First-principles data

According to DFT (PBEsol), α-quartz SiO2 in P3221 (+3.6% biaxial strain in the (0001) plane) has an electron effective mass of 0.51 electron masses. When SiO2 (amorphous) is measured, the electron mass is 0.5 m_e (film, tunnelling effective mass, thermally grown thin oxide, Fowler-Nordheim tunnelling).

According to DFT (PBEsol), ordered Si₀.₅Ge₂.₅N₄ in Pm, monoclinic (uniaxial [001] strain of +1.5%, laterally clamped) has an electron effective mass of 0.28 electron masses.

At the LAK level, HfSi₃C₄ in P3m1, trigonal (under 20 GPa) (remark: doubtful) shows an electron effective mass of 1.50 electron masses.

According to DFT (PBEsol), SbScAl₂O₆ in R3, rhombohedral has an electron effective mass of 0.77 electron masses.

According to DFT (PBEsol), Ba2SrTi3O9 in Cmmm (+1% biaxial strain in the (001) plane) has an electron effective mass of 0.57 electron masses.

According to DFT (PBEsol), M'-TaYO₄ (-1.5% equibiaxial strain in (001)) has an electron effective mass of 1.74 electron masses.

According to rev-vdW-DF2, Ge₄S₂SeTe in Pm, monoclinic (+2% equibiaxial strain in (001)) (remark: doubtful) has an electron effective mass of 0.25 electron masses.

According to mBJ, HfSnSi₂O₈ in Imm2, orthorhombic has an electron effective mass of 0.41 electron masses.

At the r2SCAN meta-GGA level, a sheet of GeBi2Te4 shows an electron effective mass of 0.12 electron masses.

At the r2SCAN meta-GGA level, NbScPb₂O₆ in Amm2, orthorhombic shows an electron effective mass of 1.14 electron masses.

According to PW91, Ta₂O₅ in Pmmn, orthorhombic (-1.5% equibiaxial strain in (100)) has an electron effective mass of 0.39 electron masses.

According to r2SCAN meta-GGA, a sheet of In2ClBr (+2% biaxial strain in its plane) has an electron effective mass of 0.38 electron masses.

At the DFT (PBEsol) level, CaCl2-type CaBr2 in Pnnm (-2.4% biaxial strain in the (100) plane) shows an electron effective mass of 0.80 electron masses.

According to LDA (VWN), TiPBr in P3m1, trigonal (remark: doubtful) has an electron effective mass of 1.04 electron masses.

At the RPBE level, BiCuK₂Br₆ in Fm-3m, cubic shows an electron effective mass of 0.30 electron masses.

According to RPBE, Sr3MgNb2O9 in P-3m1 (+0.5% uniaxial strain along [11-20]) has an electron effective mass of 0.70 electron masses.